Computed values

crystal, system, functional, remark, initial-state O 1s core-level binding energy shift relative to the O average in the defect-free film [eV], initial-state O 1s core-level binding energy shift relative to the same atom in the defect-free structure [eV]
amorphous InGaZnO4, "O atom (bonded to 1 In, 1 Ga and 2 Zn; 3.25 Å from the defect) at an O vacancy holding two H (charge 0; as one H on metal and a hydroxyl; the missing O was bonded to 3 In; nearest metals In at 2.0 Å, In at 2.1 Å, In at 2.3 Å, Zn at 3.0 Å and Zn at 3.2 Å)", r2SCAN, not checked against measurements; a learned potential made the glass; it may ionize in a larger cell; includes a lasting rearrangement of the glass; with the core hole its sign may differ, -0.13, -0.52